First-principles data

Formula; Symmetry; Theory; Result
trigonal barium digermanide (BaGe₂); No. 164; r2SCAN; "average QTAIM atomic volume of Ba 28.2 Å^3; average QTAIM atomic volume of Ge 27.8 Å^3"
triclinic Zr₁₃Co₂; No. 2; r2SCAN; "average QTAIM atomic volume of Zr 21.5 Å^3; average QTAIM atomic volume of Co 22.5 Å^3"
Ag3As11; Cm; r2SCAN+rVV10; "average QTAIM atomic volume of Ag 23.6 Å^3; average QTAIM atomic volume of As 24.6 Å^3"
orthorhombic RbKPb₂Bi₂; No. 44; r2SCAN+rVV10; "average QTAIM atomic volume of Rb 29.5 Å^3; average QTAIM atomic volume of K 24.4 Å^3; average QTAIM atomic volume of Pb 38.9 Å^3; average QTAIM atomic volume of Bi 44.0 Å^3"
CuZn2Ga; Cmcm; r2SCAN; "average QTAIM atomic volume of Cu 13.7 Å^3; average QTAIM atomic volume of Zn 14.0 Å^3; average QTAIM atomic volume of Ga 16.0 Å^3"
monoclinic TaS₄I; No. 15; r2SCAN+rVV10; "average QTAIM atomic volume of Ta 12.0 Å^3; average QTAIM atomic volume of S 25.1 Å^3; average QTAIM atomic volume of I 41.6 Å^3"
orthorhombic CaLaNi₂In₄; No. 38; r2SCAN; "average QTAIM atomic volume of Ca 14.6 Å^3; average QTAIM atomic volume of La 23.4 Å^3; average QTAIM atomic volume of Ni 18.4 Å^3; average QTAIM atomic volume of In 25.2 Å^3"
orthorhombic ZrWAl; No. 74; r2SCAN; "average QTAIM atomic volume of Zr 15.4 Å^3; average QTAIM atomic volume of W 27.8 Å^3; average QTAIM atomic volume of Al 10.6 Å^3"
C6H16N2O10Te2V2; P-1; r2SCAN+rVV10; "average QTAIM atomic volume of N 10.8 Å^3; average QTAIM atomic volume of H 5.1 Å^3; average QTAIM atomic volume of V 7.7 Å^3; average QTAIM atomic volume of C 8.2 Å^3; average QTAIM atomic volume of O 16.8 Å^3; average QTAIM atomic volume of Te 17.6 Å^3"
tetragonal WNi₄Pt₄; No. 139; r2SCAN; "average QTAIM atomic volume of W 12.4 Å^3; average QTAIM atomic volume of Ni 10.9 Å^3; average QTAIM atomic volume of Pt 16.1 Å^3"
monoclinic Ba₅RhAu₂; No. 15; r2SCAN; "average QTAIM atomic volume of Ba 35.9 Å^3; average QTAIM atomic volume of Rh 39.1 Å^3; average QTAIM atomic volume of Au 48.1 Å^3"
orthorhombic Na₂UMo₂O₁₀; No. 19; r2SCAN; "average QTAIM atomic volume of Na 9.2 Å^3; average QTAIM atomic volume of U 14.3 Å^3; average QTAIM atomic volume of Mo 11.3 Å^3; average QTAIM atomic volume of O 18.3 Å^3"